Calculated properties

| Compound | Space group | System | Method | Remark | Result |
|---|---|---|---|---|---|
| UMn4P2 | P42/mnm | (001) surface, 7.1 Å film | DFT-LDA | doubtful | net spin moment 0.5 μB/atom |
| monoclinic Au2SnBi2 | P2_1/m | (010) surface, slab thickness = 4.3 Å | DFT (r2SCAN) | doubtful | E_vac − EF 4.2 eV |
| monoclinic MgY2F8 | C2/m | - | DFT-LDA | - | calculated Eg 7.0 eV |
| K2NiF4-type Ba2ZrO4 | - | arsenic at the oxygen position (AsO) (next to 2 Zr), 1 of 20 replaced | hybrid DFT (HSE06) | doubtful: the cells may be in different spin or electronic states, so their differences needn't come from the stated change | calculated largest gap near EF 1.663 eV; calculated electronic gap between occupied and empty levels 1.456 eV |
| cubic K2LiRhH6 | Fm-3m | - | DFT (PBEsol) | - | Poisson's ratio νH in the Hill approximation 0.257; aggregate compressional wave velocity VP 4.660 km/s; transverse elastic wave velocity in the polycrystal 2.666 km/s; Debye temperature from elastic constants 389.4 K |
| tetragonal Y5Pd4In | P4/mmm | - | HSE12s | - | calculated Eg 0.0 eV |
| orthorhombic Ru5Pt3 | Cmm2 | - | DFT (r2SCAN) | - | D(E) averaged from about 0.4 eV below to about 0.4 eV above EF 1.170 states/eV per atom |
| rhombohedral SrGe2As2 | R-3m | 2D sheet, layer number N = 1 | DFT-LDA | - | formation energy per atom -0.3 eV/atom |
| orthorhombic Cr5Pt3 | Cmmm | aluminum at the platinum position (AlPt) (next to 8 Cr and 4 Pt), 1 of 12 replaced | DFT (r2SCAN) | doubtful: the run may have ended in a false, metastable or unconverged electronic or spin state | D(E) averaged from about 0.4 eV below to about 0.4 eV above EF 0.825 states/eV per atom; electron spin polarization in an energy window around EF 36.17 %; total magnetization of the cell 28.99 Bohr magnetons; largest atomic spin magnetic moment 2.924 Bohr magnetons |
| tetragonal Ni7Ge2Si | I4/mmm | (100) surface, slab thickness = 7.2 Å | DFT (PBEsol) | - | specific surface energy 1.6 J m-2 |
| MnCu3Al6 | P3m1 | - | DFT (r2SCAN) | - | formation energy per atom -0.2 eV/atom |
| orthorhombic Ba2Au4In3Sb | C222 | lead at the indium position (PbIn) (5-fold site), 1 of 9 replaced | DFT (r2SCAN) | - | D(E) averaged from about 0.4 eV below to about 0.4 eV above EF 0.498 states/eV per atom |